Fe2P2O7 (space group P21/c) by hybrid DFT (HSE06) → highest spin magnetic moment among all atomic sites 3.551 μB
SrNiF4, (010) film, about 7 Å thick (on the ordered crystal's own axes), with H for the outermost F by vdW-DF-cx → highest spin magnetic moment among all atomic sites 1.558 μB
C15 PuAl2 by GAM → highest spin magnetic moment among all atomic sites 5.315 μB
perovskite KNiF3 (space group Pm-3m) by DFT (r2SCAN) → highest spin magnetic moment among all atomic sites 1.702 μB [experimental value: ordered moment = 1.9 μB (perovskite, for Ni, neutron diffraction)]
Rb2AuCl (space group R-3m, #166), sulfur replacing chlorine (SCl), site fraction 1/7 by DFT (PBEsol) (remark: doubtful: two programs disagree under PBEsol) → highest spin magnetic moment among all atomic sites 0.463 μB
Ca2MnI6 (space group R-3, #148) by r2SCAN+rVV10 → highest spin magnetic moment among all atomic sites 4.653 μB
KReBr6 (space group R-3) by hybrid DFT (HSE06) → highest spin magnetic moment among all atomic sites 1.801 μB
Ba5Cr5O14 (space group P-3m1, #164), tantalum replacing chromium (TaCr) (site 3 of 3), site fraction 1/5 by HSE12 (remark: not the ground state) → highest spin magnetic moment among all atomic sites 2.858 μB